First-principles data

At the rVV10 level, Zn2PI [P-6m2] (at 0.5 GPa) shows a density of states at the Fermi level of 0.202 states/eV per atom and a mean Fermi velocity of 4.935 10⁵ m/s.